LAK on r2SCAN geometries gives an O atom (bonded to 1 In and 2 Ga; 2.45 Å from the defect) at an O vacancy (charge 0; the missing O was bonded to 1 In and 2 Ga; nearest metals Ga at 1.5 Å, In at 1.9 Å, Ga at 2.7 Å, Zn at 3.2 Å and Zn at 3.3 Å) in low-density a-InGaZnO₄ model with ρ = 4.75 g·cm⁻³ (remark: such values missed their lab check; a learned potential made the glass) a ¹⁷O NMR quadrupolar coupling parameter C_Q of 4.94 MHz.
r²SCAN gives an extra Co atom in hydrogenated amorphous silicon carbide (SiC:H) with 42% H (charge state +1, averaged over the lowest-energy site in each cell) (remark: this method missed its lab check; the glass is a bond-switching model) a nearest-neighbor distance of Co of 1.58 Å.